With r2SCAN+U, we obtain for HfV3O9 (Cc) a largest local moment of 0.68 μB, a saturation magnetisation μ_0M_s of 0.00 T and a min(E_non-FM) − E_FM of -1 meV per magnetic atom. Calculations on ZrSb (Cmcm, no. 63) with r2SCAN, with independent particles yield a film extinction coefficient at 365 nm of 2.23 and a film RI at 365 nm of 3.08. With Boltzmann equation in the hybrid HSE06, we obtain for In5SnSb3Te (P1) (remark: k-mesh untested) a κ_L,max/κ_L,min (HSE06, 300 K) of 1.02, a HSE06 lattice thermal conductivity along the least conductive direction at 300 K of 5.88 W/(m·K) and a HSE06-BTE ⟨κ_l⟩ at 300 K of 5.94 W/(m·K). With r2SCAN's bands fitted to HSE06's (with spin-orbit coupling), we obtain for SnAlCuS4 (Imma, no. 74) an E_g of the adopted band structure in HSE06 with spin-orbit interaction of 1.46 eV. With HSE06, on the structure from r2SCAN+U+rVV10, of the electrons alone, at long wavelengths, we obtain for MgMo2O4 (Fd-3m) an optical birefringence of 0.000 and a refractive index n of 2.229. Calculations on InGe3C3N (Pm) with r2SCAN yield a net magnetization of 0.0 μ_B/atom. Calculations on W2TiO8 (C2/c, no. 15) with r2SCAN yield a lattice thermal conductivity along the most conductive direction at 300 K (BTE, r2SCAN) of 2.69 W/(m·K). With strained cells' stresses (r2SCAN), we obtain for GaTlO2 (Ima2, no. 46) an input longitudinal modulus for the AMSET calculation of 100 GPa. Calculations on CdAg2GeTe4 (I-42m, no. 121) (temperature: 300) with Boltzmann equation in PET-MAD, on a structure that the potential relaxed and DFT didn't yield an average phonon linewidth-to-frequency ratio at 300 K from the Boltzmann transport equation with a machine-learned interatomic potential of 4.47 %, a coherence (tunnelling) conductivity normalised to total κ_L at 300 K (BTE, MLIP force constants) of 6.60 %, a relative weight of the four-phonon channel in the scattering of phonons that carry heat, from MLIP-based Boltzmann transport at 300 K of 21.8 % and a mean free path above which phonons carry half of the heat at 300 K (Boltzmann transport, machine-learned potential) of 64.9 nm. With r2SCAN+rVV10, we obtain for PrSeBr (P21/c) a lattice thermal conductivity along the most conductive direction at 300 K (BTE, r2SCAN) of 1.60 W/(m·K). With Boltzmann equation in r2SCAN, we obtain for ordered Mg0.5Hg0.5S (P-4m2, no. 115) a fraction of the phonon thermal conductivity carried by interband tunneling at 300 K (r2SCAN BTE) of 4.00 %, a max-to-min anisotropy ratio of the phonon thermal conductivity at 300 K from r²SCAN BTE calculations of 2.25, a lowest principal lattice thermal conductivity at 300 K from the phonon Boltzmann equation with r2SCAN force constants of 1.35 W/(m·K), a mean ratio of phonon line width to phonon frequency at 300 K (DFT-BTE, r2SCAN) of 4.10 % and a r²SCAN-calculated mean κ_ph at 300 K of 2.5 W/(m·K). With phonons alone in r2SCAN, at 300 K, we obtain for ordered ScSe0.8S0.2 (R-3m, no. 166) (spin-orbit: if heavy) an intrinsic (phonon-limited) resistivity ρ at 300 K of 64.52 micro-ohm cm and an electron λ_mfp (300 K, r2SCAN, any SOC correction applied) of 2.1 nm. Calculations on the α-nitrate of potash(101) surface (Pnma, no. 62) with r2SCAN+rVV10 yield an ionization potential (IP) of 6.1 eV. Calculations on RuSrO4 (I4_1/a, no. 88) with HSE06 yield a theoretical bandgap of 2.2 eV. Calculations on VNbP (Pnma, no. 62) with r2SCAN yield a B_0 of 227 GPa. With r2SCAN+rVV10, we obtain for the (10-1) surface of Rb4Hf3S14 (C2/c) a γ_surf of 0.3 J/m2. Calculations on InScSe3 (Cmc2_1, no. 36) with HSE06+D3 yield a formation energy per atom of -1.3 eV per atom. With r2SCAN+U+rVV10, we obtain for InCrB2O6 (R-3, no. 148) a modulus of rigidity of 98 GPa and a modulus of elasticity in tension of 252 GPa. With r2SCAN+rVV10, we obtain for InMg2AgS4 (Cm, no. 8) a volume of 23 Å³ per atom. With r2SCAN's bands fitted to HSE06's (with spin-orbit coupling), we obtain for ordered ZnTe0.5S0.5 (I-42d, no. 122) (temperature: 600, bands: hse06, carriers: holes, doping: 19) an E_g of the adopted band structure in HSE06 with spin-orbit interaction of 2.39 eV. With r2SCAN, we obtain for the Zn2BaO3(010) surface (Immm, no. 71) a γ_surf of 0.8 J/m2. With r2SCAN, from the Fermi surface, we obtain for HfScSb (I4/mmm, no. 139) a ⟨ħω_p⟩ of 3.45 eV. With Boltzmann equation in r2SCAN+rVV10, with Ag's mass set to 63.5, we obtain for AgY5Te4 (I4/m, no. 87) (temperature: 300, mass of: Ag, mass: 63.5) (remark: without scattering by electrons; metallic, and in good metals electrons carry most of the heat; the lattice part leaves out scattering by electrons, so may be too high) an average lattice thermal conductivity at 300 K (BTE, r2SCAN) with the atomic mass of one element changed of 14.03 W/(m·K), a lattice thermal conductivity along the most conductive direction at 300 K (BTE, r2SCAN, atomic mass of one element changed) of 18.03 W/(m·K), a lattice thermal conductivity along the least conductive direction at 300 K (BTE, r2SCAN, one element's atomic mass modified) of 12.04 W/(m·K), a lattice thermal conductivity anisotropy κ_max/κ_min at 300 K with one element's mass changed (BTE, r2SCAN) of 1.50, a r2SCAN BTE isotope-pure κ_ph at T = 300 K, averaged over directions, with one element assigned a different mass of 14.27 W/(m·K) and a κ_L along a at 300 K (BTE, r2SCAN, one element's mass modified) of 12.04 W/(m·K). With r2SCAN, we obtain for Ti3C2N (Immm, no. 71) a volume of 10 Å³ per atom. Calculations on OsTbB2 (Pnma, no. 62) with r2SCAN yield a B_0 of 216 GPa. With r2SCAN+rVV10, for the best-conducting or the mean polarisation, we obtain for HfTeS (P3m1, no. 156) a ħω at interband Im ε = 1 (best-conducting or mean polarization) of 0.78 eV. With a fit to the RPA's screening (on r2SCAN's bands), we obtain for Zn2BO4H (P2_1, no. 4) a range-separation parameter μ of 1.36 Å⁻¹. With r2SCAN, of the electrons alone, at long wavelengths, we obtain for wurtzstannite CZGeS an optical birefringence of 0.152 and a refractive index n of 2.782. In the lab, Cu2ZnGeS4 (phase not stated) shows a refractive index of 2.65 (at 886 nm, at photon energy 1.4 eV). Calculations on CrMn2SbO6 (P2_1/c, no. 14) with r2SCAN+U with the gap of HSE06, with independent particles yield a film extinction coefficient at 248 nm of 0.23 and a film RI at 248 nm of 2.49. With r2SCAN, for the best-conducting or the mean polarisation, we obtain for Sm3Ge2Si2 (Immm, no. 71) (remark: above a zero of ε1 at 1.03 eV that is too damped to count) a lowest plasmon energy for the most conductive or the average polarisation of 15.11 eV. Calculations on Dy4BaRaO8 (Pmc2_1, no. 26) with PBE0 yield an electronic dielectric constant of 3.86. With HSE06, we obtain for Ba3Zn2P4 (C2/m) (temperature: 300) a HSE06 BTE lattice thermal conductivity κ_L in the best-conducting direction at 300 K of 2.45 W/(m·K), a direction-averaged LTC in the isotopically pure limit at 300 K (phonon BTE at the HSE06 level) of 1.98 W/(m·K), a Γ_4ph/Γ_total of heat-carrying modes (300 K, BTE, HSE06) of 8.0 %, a phonon mean free path at 50% cumulative lattice thermal conductivity at 300 K (BTE, HSE06) of 26.7 nm, a BTE-calculated a-axis lattice thermal conductivity κ_L at T = 300 K at the HSE06 level of 1.76 W/(m·K) and a lattice contribution to the thermal conductivity along b at 300 K (Boltzmann transport, HSE06 hybrid functional) of 2.45 W/(m·K).